Computed values

| crystal | system | theory | remark | binding energy (positive if bound) relative to 2 separate atoms of interstitial H 7.0 Å into the 4H-SiC (Fermi level at mid-gap of 4H-SiC) [eV] |
|---|---|---|---|---|
| Si vacancy with added 2 H near the interface of SiO2 on the polar faces of 4H-SiC | interface 1 (SiO$_{2}$ on the silicon face, (0001), of 4H-SiC), 3.2 Å into the 4H-SiC | HSE06 | one site in one model; the defect moves or rebonds away from this site; not checked against measurements | 7.58 |